Crystal; Symmetry; Theory; Splitting of the top two valence bands [eV]
C14H18F4I2N2S2; P-1; r2SCAN+rVV10; 0.05
C16H12FNO3; P-1; r2SCAN+rVV10; 0.36
Ba₅In₄Te₄Se₇; Imm2, orthorhombic; r2SCAN+rVV10; 0.08
K₂Cu₂HgBr₆; C2/m, monoclinic; r2SCAN+rVV10; 0.10
Bi₂Te₃ (bismuth telluride); R3m, rhombohedral; r2SCAN+rVV10; 0.71
Tl₅Br₂Cl₃; C2/m, monoclinic; r2SCAN+rVV10; 0.57
rock-salt lead telluride; Fm3̄m, cubic; r2SCAN+rVV10; 0.86
Pr2Be2SiO7; P-421m; DFT (r2SCAN); 0.00
CsTlAg2I4; I222; r2SCAN+rVV10; 0.29
PbLa₂F₈; C2/m, monoclinic; DFT (r2SCAN); 1.14
ScInTeO₆; P3̄1c, trigonal; DFT (r2SCAN); 0.00
Ba₃Bi₂O₈; R3̄m, rhombohedral; DFT (r2SCAN); 0.03